Calculated properties

* bare Ru(0001) slab, reaction HfCl4 → HfCl3* + Cl* at a full inhibitor layer of pivalic acid (bound by tBuCOOH → C5H9O2* + ½ H2; 3.8 per nm²), lateral cell area 1.57 nm², under 10 Pa of gas: transition-state theory on optB88-vdW//r²SCAN+rVV10 (remark: not checked against measurements; from a constrained structure, not a true saddle; the top may be a constrained point on the way into the layer; with estimated vibrations) Arrhenius activation energy of the reaction from the adsorbed state (250 °C) 0.41 eV, log10 of the rate constant of the reaction from the adsorbed state in s⁻¹ (250 °C) 8.1, log10 of the reverse rate constant in s⁻¹ (250 °C) 3.1, log10 of the reaction probability per collision (250 °C) -6.0